Task: estimate the SevenNet-0 (machine-learned potential) result for Mg4Zr4CuPd7 (Cm).
Answer: Voigt–Reuss–Hill shear modulus 29.73 GPa, polycrystalline Young's modulus (Hill) 82.15 GPa, Poisson's ratio ν_H in the Hill approximation 0.382, polycrystalline longitudinal sound velocity 4.631 km s⁻¹, speed of sound (shear waves, polycrystal) 2.026 km s⁻¹ and Debye temperature from elastic constants 258.9 K

Task: estimate the PET-OMat-S (machine-learned potential) result for Co₅Al₄Ge (P4/mmm).
Answer: Voigt–Reuss–Hill shear modulus 76.52 GPa, polycrystalline Young's modulus (Hill) 199.6 GPa, elastic modulus C11 228.1 GPa, elastic modulus C12 143.7 GPa, elastic modulus C13 138.0 GPa and elastic modulus C33 231.3 GPa

Task: estimate the PET-OMAD-S (machine-learned potential) result for Ti₃WC₂N₂ (R3̄m).
Answer: Voigt–Reuss–Hill shear modulus 165.6 GPa, polycrystalline Young's modulus (Hill) 413.1 GPa, elastic modulus C11 481.3 GPa, elastic modulus C12 148.3 GPa, elastic modulus C13 186.4 GPa and elastic modulus C33 447.8 GPa

Q: What does PET-OMat-S (machine-learned potential) give for V2FeGaN (P4/mmm) (remark: doubtful: the cell is unstable against strain in DFT)?
A: The Voigt–Reuss–Hill shear modulus is 47.08 GPa, the polycrystalline Young's modulus (Hill) is 130.3 GPa, the elastic modulus C11 is 325.4 GPa, the elastic modulus C12 is 110.0 GPa, the elastic modulus C13 is 118.7 GPa and the elastic modulus C33 is 339.9 GPa.

Q: What does DFT (PBEsol) give for Rb₂Ge₃Te₅ (C2/m)?
A: The Voigt–Reuss–Hill shear modulus is 7.76 GPa, the polycrystalline Young's modulus (Hill) is 20.43 GPa, the Poisson's ratio ν_H in the Hill approximation is 0.316, the polycrystalline longitudinal sound velocity is 2.436 km s⁻¹, the speed of sound (shear waves, polycrystal) is 1.263 km s⁻¹ and the Debye temperature from elastic constants is 128.6 K.

Q: What does PET-OMAD-S (machine-learned potential) give for CdBe₄S₃Te₂ (Imm2)?
A: The Voigt–Reuss–Hill shear modulus is 35.26 GPa, the polycrystalline Young's modulus (Hill) is 90.50 GPa, the Poisson's ratio ν_H in the Hill approximation is 0.283, the polycrystalline longitudinal sound velocity is 5.171 km s⁻¹, the speed of sound (shear waves, polycrystal) is 2.844 km s⁻¹ and the Debye temperature from elastic constants is 353.5 K.

Task: estimate the DFT (PBEsol) result for GaAlAsSb (P3m1) (lattice fixed to that of GaAlPSb).
Answer: Voigt–Reuss–Hill shear modulus 31.98 GPa, polycrystalline Young's modulus (Hill) 83.91 GPa, elastic modulus C11 117.8 GPa, elastic modulus C12 54.55 GPa, elastic modulus C13 43.17 GPa and elastic modulus C33 153.0 GPa

Task: estimate the MACE-MPA-0 (machine-learned potential) result for SrPdCuZn (R3m).
Answer: Voigt–Reuss–Hill shear modulus 22.90 GPa, polycrystalline Young's modulus (Hill) 58.22 GPa, elastic modulus C11 100.7 GPa, elastic modulus C12 37.97 GPa, elastic modulus C13 14.75 GPa and elastic modulus C33 63.08 GPa

Q: What does MACE-MPA-0 (machine-learned potential) give for Ti₃RuZn₂ (P4/mmm)?
A: The Voigt–Reuss–Hill shear modulus is 63.93 GPa, the polycrystalline Young's modulus (Hill) is 165.5 GPa, the elastic modulus C11 is 200.8 GPa, the elastic modulus C12 is 118.2 GPa, the elastic modulus C13 is 100.9 GPa and the elastic modulus C33 is 174.4 GPa.

Q: What does MACE-MPA-0 (machine-learned potential) give for Fe₂PtCoNi₄ (P4/mmm)?
A: The Voigt–Reuss–Hill shear modulus is 104.4 GPa, the polycrystalline Young's modulus (Hill) is 269.7 GPa, the elastic modulus C11 is 302.4 GPa, the elastic modulus C12 is 178.3 GPa, the elastic modulus C13 is 161.3 GPa and the elastic modulus C33 is 340.1 GPa.

Q: What does PET-OMat-S (machine-learned potential) give for MgPd₄Zn₄ (I4/mmm)?
A: The Voigt–Reuss–Hill shear modulus is 41.38 GPa, the polycrystalline Young's modulus (Hill) is 110.9 GPa, the elastic modulus C11 is 179.2 GPa, the elastic modulus C12 is 64.96 GPa, the elastic modulus C13 is 99.38 GPa and the elastic modulus C33 is 150.2 GPa.

Q: What does PET-OMAD-S+D3(BJ) (machine-learned potential) give for PbCd₃S₄ (Cc)?
A: The Voigt–Reuss–Hill shear modulus is 14.34 GPa, the polycrystalline Young's modulus (Hill) is 38.64 GPa, the highest zone-center phonon frequency of the computed cell is 312.9 cm⁻¹, the energy difference ΔE with respect to the Pm ordered configuration is -18.47 meV/atom, the Poisson's ratio ν_H in the Hill approximation is 0.347 and the polycrystalline longitudinal sound velocity is 3.275 km s⁻¹.